DFT results

1. V3PtC (R-3m): DFT-r2SCAN unscreened plasma energy of free electrons 2.27 eV, least unscreened plasma energy over polarisations 2.21 eV, lowest plasmon 11.07 eV, sunlight absorbed by an opaque piece 42 %, daylight through a 10 nm film 20 %, mean interband ε2 from 800 to 2500 nm 46
2. UMn2Si2 (I4/mmm): DFT-r2SCAN unscreened plasma energy of free electrons 1.81 eV, lowest plasmon 16.83 eV, sunlight absorbed by an opaque piece 47 %, daylight through a 10 nm film 27 %, mean interband ε2 from 800 to 2500 nm 35
3. CoPd7 (Fm-3m): DFT-r2SCAN unscreened plasma energy of free electrons 6.42 eV, lowest plasmon 7.69 eV, plasmonic quality −ε1/ε2 at 633 nm 0.76, sunlight absorbed by an opaque piece 27 %, daylight through a 10 nm film 23 %, mean interband ε2 from 800 to 2500 nm 42